Computed values

1. rhombohedral AgAsNF [R3m]: GW (G0W0@PBE) computed smallest direct gap 1.991 eV